[r²SCAN + a Boltzmann size-effect model] Hf2Si in I4/mcm, monocrystalline with (001) top facet, current flow along [100], zero surface specularity (remark: not checked against measurements; its bulk resistivity comes from a calculation that missed its lab check): 295 K resistivity of a 5 nm-thick film = 58.7 uOhm cm, 295 K resistivity of a 10 nm-thick film = 47.0 uOhm cm, 295 K resistivity of a 20 nm-thick film = 40.5 uOhm cm
[r²SCAN+rVV10] H2O adsorbed on zinc-blende ZnS(110), with one H2S for each top Zn, a third of them split into SH and H, coverage 0.82 × 10¹⁴ cm⁻², molecular state (remark: the surface is metastable, as it has a lower form): S-H(surf)···O hydrogen bond length (shortest, H···O) = 1.96 Å, largest adsorption-induced change in O-H bond length = 0.014 Å
[ωB97M-V//ωB97X-D3(BJ)] gas-phase electron-impact dissociative ionization e + Ru(CO)4(PF3) → Ru(CO)3(PF3)⁺ + CO + 2e (remark: not checked against measurements; far from the other functionals): thermochemical reaction threshold ΔE(0 K) = 8.65 eV
[ωB97M-V//ωB97X-D3(BJ)] the gas-phase dissociative ionization e⁻ + InMe(NHtBu) → In(NHtBu) + CH3⁺ + 2 e⁻ (remark: not checked against measurements): thermochemical reaction threshold ΔE(0 K) = 10.55 eV
[r2SCAN meta-GGA] tetragonal HfO2 (P42/nmc), variable-cell relaxation to zero stress (remark: not checked against measurements): mean optical dielectric constant = 4.74
[r2SCAN meta-GGA] intrinsic stacking fault on (1 1 1) with displacement vector 1/6[1 1 -2] in fcc Ir (remark: not checked against measurements): stacking fault energy = 0.439 J/m²
[ωB97M-V/C-PCM//B3LYP-D4] aqueous cleavage of the Al-F bond of AlF2(H2O)3-F by F⁻, with 3 extra explicit water molecules and 1 M etchant, route where the new group first attaches to the metal (remark: this method missed its lab check; the change with temperature is unreliable; ωB97M-V's barriers on metals are below measured ones): log10 of the per-bond transition state theory rate in s⁻¹ at 80 °C in 1 M etchant = 5.9
[DFT (PBEsol)] zinc-blende SiGe in F-43m, B migration by the interstitial mechanism, an ordered alloy, path: the lowest for long-range travel, charge +1 (remark: a rival form or path lies close; not checked against measurements): lowest principal component of the activation elastic dipole tensor, transition state minus the orientation average of the ground state (positive if the crystal expands) = -8.9 eV, ΔP_2 (ΔP_1 ≤ ΔP_2 ≤ ΔP_3), principal values of the saddle-point elastic dipole minus the orientation-averaged ground-state dipole, positive = expansive = -6.8 eV, largest principal value of the saddle-point elastic dipole tensor relative to the orientationally averaged ground-state dipole tensor (positive for lattice expansion) = 8.3 eV
[r²SCAN + dilute-defect thermodynamics] Al8Mo3 in C2/m, off-stoichiometric, +0.2 at.% Al, cell angle beta = 101 deg (remark: this method missed its lab check on diffusion in compounds; a lower path may exist; uses lower magnetic states in which it wasn't relaxed): effective activation energy for diffusion via Mo vacancies along the b axis at 300 °C (formation + migration) = 4.12 eV, total effective activation energy Q_b for diffusion parallel to the b axis by the Al antisite/vacancy defect pair at 300 °C, sum of formation and migration terms = 4.07 eV, Q_eff for b-axis diffusion via divacancies at 300 °C, E_f + E_m = 5.42 eV
[transition-state theory on optB88-vdW//r²SCAN+rVV10] pristine Cu(111), reaction [C4H9S]* + CoCp2 → C5H5* + [C4H9S]Co(C5H5) (CoCp2 = bis(cyclopentadienyl)cobalt) at a full inhibitor layer of butanethiol (bound by BuSH → C4H9S* + ½ H2; 6.1 per nm²), less one molecule per cell,, A = 1.48 nm², P = 10 Pa (remark: not checked against measurements; a lower path may exist; an inhibitor lifts off the surface, over an unknown barrier; an unconfirmed saddle; with estimated vibrations): log10 of the forward rate constant from the adsorbed state (s⁻¹) at 250 °C = -13.8
[HSE06 hybrid DFT] polar Pca2₁ Hf0.5Zr0.5O2 containing Dy on 18.8% of cation sites together with compensating O-site vacancies on 4.69% of O sites, fully relaxed, single Hf13Zr13Dy6O61 SQS (remark: not checked against measurements; the polar phase is strongly distorted; a more distorted form of the stress-free polar phase is lower; uncertain, as one strain is very soft): B_VRH = 193 GPa, polycrystalline shear modulus in the Hill approximation = 83 GPa
[r²SCAN ΔSCF] wurtzite ZnO in P63mc, Na on Zn's site next to S on O's site, charge +3, atom: S with 2 O at 1.63 Å, 1 Zn at 2.38 Å and 1 Na at 2.65 Å, part of the defect (remark: such values missed their lab check, which had only other elements): S 2p core-level binding energy shift relative to substitutional S on the O site in charge state 0 = 5.02 eV, initial-state term of ΔE_B(S 2p) (reference: S on the O site, defect charge 0) = 4.76 eV, final-state component of the S 2p CLS (vs. S_O with q = 0) = 0.26 eV